Calculated properties

(010) Hf2Nb9Tc surface [C2/m] by r²SCAN => work function 4.51 eV
(10-14) HfTaP2 surface [P63/mmc] by r²SCAN => work function 4.20 eV